formula  symmetry  theory  result
TiYSbO6  P312, no. 149  DFT-r2SCAN  Y RMS displacement per axis at 298 K 0.072 Å; Ti RMS displacement per axis at 298 K 0.071 Å; Sb RMS displacement per axis at 298 K 0.060 Å; O RMS displacement per axis at 298 K 0.078 Å
Cd2TeSe  I-42d  r2SCAN+rVV10  Cd RMS displacement per axis at 298 K 0.154 Å; Te RMS displacement per axis at 298 K 0.133 Å; Se RMS displacement per axis at 298 K 0.131 Å
La2MgPdO6  R-3  DFT-r2SCAN  La RMS displacement per axis at 298 K 0.080 Å; Mg RMS displacement per axis at 298 K 0.071 Å; Pd RMS displacement per axis at 298 K 0.056 Å; O RMS displacement per axis at 298 K 0.100 Å
rutile VO2  P42/mnm  r2SCAN+U  V RMS displacement per axis at 298 K 0.069 Å; O RMS displacement per axis at 298 K 0.072 Å
NbAg3Te2S2  Cmm2, no. 35  r2SCAN+rVV10  Ag RMS displacement per axis at 298 K 0.166 Å; Nb RMS displacement per axis at 298 K 0.104 Å; Te RMS displacement per axis at 298 K 0.139 Å; S RMS displacement per axis at 298 K 0.134 Å
laurionite (PbOHCl)  -  DFT-r2SCAN  Pb RMS displacement per axis at 298 K 0.153 Å; O RMS displacement per axis at 298 K 0.136 Å; H RMS displacement per axis at 298 K 0.241 Å; Cl RMS displacement per axis at 298 K 0.155 Å
strontium tin phosphide Sr5Sn2P6  Pbam, no. 55  r2SCAN+rVV10  Sr RMS displacement per axis at 298 K 0.100 Å; Sn RMS displacement per axis at 298 K 0.088 Å; P RMS displacement per axis at 298 K 0.095 Å
In3O3N  R-3m, no. 166  DFT-r2SCAN  In RMS displacement per axis at 298 K 0.069 Å; O RMS displacement per axis at 298 K 0.078 Å; N RMS displacement per axis at 298 K 0.072 Å
zirconium indium nitride Zr2InN  P63/mmc, no. 194  DFT-r2SCAN  Zr RMS displacement per axis at 298 K 0.058 Å; In RMS displacement per axis at 298 K 0.087 Å; N RMS displacement per axis at 298 K 0.067 Å
Co2MnSe4  Fd-3m  DFT-r2SCAN  Co RMS displacement per axis at 298 K 0.072 Å; Mn RMS displacement per axis at 298 K 0.088 Å; Se RMS displacement per axis at 298 K 0.079 Å
Ba2HI2F  P-4m2, no. 115  r2SCAN+rVV10  Ba RMS displacement per axis at 298 K 0.109 Å; H RMS displacement per axis at 298 K 0.170 Å; I RMS displacement per axis at 298 K 0.122 Å; F RMS displacement per axis at 298 K 0.123 Å
calcium platinum oxide CaPtO3  Pnma, no. 62  DFT-r2SCAN  Ca RMS displacement per axis at 298 K 0.077 Å; Pt RMS displacement per axis at 298 K 0.051 Å; O RMS displacement per axis at 298 K 0.084 Å
layered perovskite TiLaNaO4  -  DFT-r2SCAN  Na RMS displacement per axis at 298 K 0.149 Å; La RMS displacement per axis at 298 K 0.073 Å; Ti RMS displacement per axis at 298 K 0.067 Å; O RMS displacement per axis at 298 K 0.103 Å
Ba4MnSn3O12  Im-3m  r2SCAN+U  Ba RMS displacement per axis at 298 K 0.070 Å; Mn RMS displacement per axis at 298 K 0.056 Å; Sn RMS displacement per axis at 298 K 0.050 Å; O RMS displacement per axis at 298 K 0.083 Å
Ba3Sr3Bi2N2  P63/mmc  r2SCAN+rVV10  Ba RMS displacement per axis at 298 K 0.112 Å; Sr RMS displacement per axis at 298 K 0.137 Å; Bi RMS displacement per axis at 298 K 0.109 Å; N RMS displacement per axis at 298 K 0.099 Å
lanthanum manganese vanadium oxide La2MnVO6  P21/c, no. 14  r2SCAN+U  La RMS displacement per axis at 298 K 0.082 Å; Mn RMS displacement per axis at 298 K 0.073 Å; V RMS displacement per axis at 298 K 0.068 Å; O RMS displacement per axis at 298 K 0.092 Å
Ca4AsNSe  I4mm, no. 107  DFT-r2SCAN  Ca RMS displacement per axis at 298 K 0.114 Å; As RMS displacement per axis at 298 K 0.094 Å; N RMS displacement per axis at 298 K 0.084 Å; Se RMS displacement per axis at 298 K 0.106 Å
CsRbCa2Bi2  P4mm  r2SCAN+rVV10  Cs RMS displacement per axis at 298 K 0.175 Å; Rb RMS displacement per axis at 298 K 0.199 Å; Ca RMS displacement per axis at 298 K 0.131 Å; Bi RMS displacement per axis at 298 K 0.131 Å
RhCrGeO6  P42nm, no. 102  r2SCAN+U  Cr RMS displacement per axis at 298 K 0.051 Å; Rh RMS displacement per axis at 298 K 0.045 Å; Ge RMS displacement per axis at 298 K 0.053 Å; O RMS displacement per axis at 298 K 0.064 Å
B8O  Cm, no. 8  DFT-r2SCAN  B RMS displacement per axis at 298 K 0.056 Å; O RMS displacement per axis at 298 K 0.055 Å
Ba7ZrB6O18  R-3, no. 148  DFT-r2SCAN  Ba RMS displacement per axis at 298 K 0.101 Å; Zr RMS displacement per axis at 298 K 0.074 Å; B RMS displacement per axis at 298 K 0.091 Å; O RMS displacement per axis at 298 K 0.111 Å
scandium oxide Sc2O3  R-3c, no. 167  DFT-r2SCAN  Sc RMS displacement per axis at 298 K 0.063 Å; O RMS displacement per axis at 298 K 0.072 Å
CsW3Cl9  P-3  r2SCAN+U+rVV10  Cs RMS displacement per axis at 298 K 0.156 Å; W RMS displacement per axis at 298 K 0.109 Å; Cl RMS displacement per axis at 298 K 0.135 Å
NiFe2P3O12  R-3c, no. 167  r2SCAN+U  Ni RMS displacement per axis at 298 K 0.081 Å; Fe RMS displacement per axis at 298 K 0.072 Å; P RMS displacement per axis at 298 K 0.070 Å; O RMS displacement per axis at 298 K 0.104 Å